crystal  space group  system  method  remark  result
ZrRu2Si2  I4/mmm  (100) surface, 8.1 Å film  HSE06  -  density of states N(E) averaged over approximately EF ± 0.2 eV 0.390 states/eV per atom
Hf2VC3  I4/mmm  (110) surface, 9.0 Å film  PBEsol  -  density of states N(E) averaged over approximately EF ± 0.2 eV 0.295 states/eV per atom
Al6PdLa2  -  film with its surfaces parallel to the (10-10) planes, approximately 10 Å thick, indexed in the ordered unit cell, with In on the outermost Al sites  r2SCAN  -  density of states N(E) averaged over approximately EF ± 0.2 eV 0.431 states/eV per atom
Mo5V4  No. 12  (110)-oriented surface, 3.7 Å slab  r2SCAN  -  density of states N(E) averaged over approximately EF ± 0.2 eV 1.142 states/eV per atom
CuAg5  -  film with its surfaces parallel to the (010) planes, thickness ≈ 8 Å, indexed as {11-20} in the underlying hexagonal cell, Zn substituted for the outermost Ag  PBEsol  -  density of states N(E) averaged over approximately EF ± 0.2 eV 0.362 states/eV per atom
Ta3W2Ru  P4/mmm  (110) surface, 6.8 Å film  HSE06  -  density of states N(E) averaged over approximately EF ± 0.2 eV 0.694 states/eV per atom
AlPd2Sr  No. 194  (10-10)-oriented surface, 3.8 Å slab  GAM  -  density of states N(E) averaged over approximately EF ± 0.2 eV 0.556 states/eV per atom
ScZr5Zn4  P4/mmm  (110) surface, 6.9 Å film  HSE06  -  density of states N(E) averaged over approximately EF ± 0.2 eV 0.752 states/eV per atom
V6Mo  -  (100) film, about 9 Å thick ({332} on the underlying cubic axes), with Ta for the outermost V  PBEsol  -  density of states N(E) averaged over approximately EF ± 0.2 eV 1.321 states/eV per atom
AlMoTaTi  No. 99  -  r2SCAN  -  density of states N(E) averaged over approximately EF ± 0.2 eV 0.488 states/eV per atom; average band velocity magnitude at EF 3.131 10⁵ m/s
Y2Cu2GeSn  P3m1  (11-20) surface, 8.7 Å film  r2SCAN  doubtful  density of states N(E) averaged over approximately EF ± 0.2 eV 0.333 states/eV per atom
SnAg  No. 87  (110)-oriented surface, 15.0 Å slab  PBEsol  -  density of states N(E) averaged over approximately EF ± 0.2 eV 0.381 states/eV per atom
Hf5MoRu4  P4/mmm  (101) surface, 12.6 Å film  r²SCAN+SOC  -  density of states N(E) averaged over approximately EF ± 0.2 eV 0.521 states/eV per atom
Ni8Co4Fe  No. 12  (100)-oriented surface, 3.9 Å slab  AM05  -  density of states N(E) averaged over approximately EF ± 0.2 eV 1.548 states/eV per atom; DOS spin polarization near EF -78.65 %; maximum atom-resolved spin moment 2.606 μ_B
ordered Ta0.2Nb0.8Mo  No. 123  (110)-oriented surface, 6.8 Å slab  HSE06  -  density of states N(E) averaged over approximately EF ± 0.2 eV 0.938 states/eV per atom
Sn7Y3  No. 65  (100)-oriented surface, 6.5 Å slab  LDA  doubtful: the cells may differ in a second way, such as a distortion that only some of them made, so their differences needn't come from the stated change  density of states N(E) averaged over approximately EF ± 0.2 eV 0.707 states/eV per atom